DFT results

The neutral C interstitial in GaZn3Ag12 [P4/mmm] (32-atom supercell, referenced to the pure elements) was studied in r2SCAN+SOC (remark: doubtful: it includes the strain energy of another functional's geometry), where its formation energy equals 3.1 eV. Within LDA, a (010) slab of CdK2O2 [Pbcn] (slab thickness = 12.3 Å) is found to have an electron affinity (EA) of 2.2 eV. Lu substituting for Ca (site 2 of 2) in two-layer pseudowollastonite (CaSiO3) [C2/c] (1 in 6) was studied in SevenNet-0+D3(BJ) (machine-learned potential), where its substitutional energy equals -0.1 eV. Within r2SCAN+SOC, substitutional Cd on the Zn site (site 1 of 2) in Zn2Rh4TiMg [P4/mmm] (1 in every 8 substituted) is found to have a D(E) averaged from about 0.4 eV below to about 0.4 eV above EF of 0.402 states/eV per atom. Within BEEF-vdW, a (100) slab of MgCaGe [P4/nmm] (slab thickness = 13.1 Å) (remark: doubtful: it includes the strain energy of another functional's geometry) is found to have a γ_surf of 0.9 J m⁻². Within r2SCAN, a (110) slab of AlCuGe [F-43m] (slab thickness = 6.1 Å) is found to have an avg. NN distance rNN of 2.481 Å, an extent of the slab's atomic coordinates along the surface normal of 4.275 Å and a closest atom–atom distance of 2.448 Å. Within HSE06, Ge3Se2O4 [P1] is found to have a theoretical density of 4.400 g/cm3, an avg. NN distance rNN of 1.878 Å, a unit cell dimension a of 5.163 Å, a cell parameter along the b axis of 5.942 Å, a unit-cell parameter c of 6.001 Å and an average distance between O and its 2 nearest neighbours of 1.757 Å. Within PET-MAD-S 1.6 (machine-learned potential), a (11-20) slab of Bi2CdK4 [R-3m] (slab thickness = 15.2 Å) is found to have a γ_surf of 0.3 J m⁻². Pb3Mg5S4Se2Te2 [I4mm] was studied in PET-OMat-S (machine-learned potential), where its volume per atom equals 25 Å^3/atom. Substitutional As on the Se site (site 1 of 3) in Cs2GeSe3 [C2/m] (1 in every 18 substituted) was studied in HSE06, where its calculated largest spacing between adjacent energy levels near the Fermi level equals 1.565 eV, its calculated occupied-unoccupied gap equals 1.565 eV, its net spin magnetisation per cell equals 1 μ_B and its max. atomic spin moment ms equals 0.435 μ_B. Within AM05, GaRuSr2 [R3m] (remark: doubtful: it includes the strain energy of another functional's geometry) is found to have a ΔEf of -0.1 eV per atom. A (100) slab of MnZrGe2 [P4/nmm] (slab thickness = 11.2 Å) was studied in PBEsol+DMFT, where its maximum long-time d-shell magnetic moment in the paramagnetic phase equals 3.466 μ_B and its maximum instantaneous local moment of a d shell equals 3.631 μ_B. Within r2SCAN, a neutral Rh vacancy (site 3 of 3) in Ir2Rh3 [P-1] (30-atom cell) is found to have a D(E) averaged from about 0.4 eV below to about 0.4 eV above EF of 1.116 states/eV per atom. Cr2C (dichromium carbide) [I4/mcm] was studied in PBEsol, where its ΔEf equals 0.0 eV per atom. V2Nb3N5 [Cm] was studied in r2SCAN, where its unit cell dimension a equals 7.473 Å, its cell parameter along the b axis equals 2.886 Å, its unit-cell parameter c equals 9.724 Å, its theoretical density equals 7.483 g/cm3, its avg. NN distance rNN equals 2.139 Å and its lattice parameter β (conventional cell) equals 107.5 degrees. Within N12, a neutral vacant Na site (site 2 of 2) in YLaNa2Se4 [P2/m] (32-atom simulation cell) (remark: doubtful: the moment doesn't fit the electron count, so bands are partly filled on this k-mesh) is found to have a net spin magnetisation per cell of 0.706 μ_B and a max. atomic spin moment ms of 0.052 μ_B. CuHfNS [R-3m] was studied in r2SCAN, where its calculated direct gap Eg,dir equals 1.753 eV. A slab cut parallel to the (0001) plane of W4Ti3 (thickness ≈ 13 Å, indexed as {111} in the underlying cubic cell) was studied in HSE06, where its calculated band gap equals 0.0 eV. A neutral Ag vacancy (site 2 of 2) in Ag2CuInS4 [I-4] (32-atom cell, from the pure elements) was studied in r2SCAN+SOC, where its formation energy equals 1.6 eV. Within LDA, substitutional Al on the Sn site in Nb2ZrSnS8 [P3m1] (1 in every 4 substituted) (remark: doubtful: it includes the strain energy of another functional's geometry) is found to have a substitutional energy of -1.6 eV. Within PBEsol, ordered Hf0.5Zr0.5ZnGa2 [I4/mmm] is found to have a ΔEf of -0.5 eV per atom. NbRb3Se2Te2 [Fmm2] was studied in HSE06, where its shear modulus (VRH average) equals 4.88 GPa, its aggregate Young's modulus Y (VRH) equals 12.91 GPa, its Hill-averaged Poisson ratio equals 0.323, its longitudinal acoustic velocity (polycrystalline average) equals 2.205 km/s, its shear sound speed (polycrystalline) equals 1.127 km/s and its elastic Debye temperature θD equals 108.8 K. Within r2SCAN-L, ZnInAsSe [R3m] is found to have a calculated direct gap Eg,dir of 0.423 eV. Within HSE12, a two-dimensional structure of ordered SnS1.2Se0.8 is found to have a calculated largest spacing between adjacent energy levels near the Fermi level of 2.039 eV and a calculated occupied-unoccupied gap of 2.039 eV.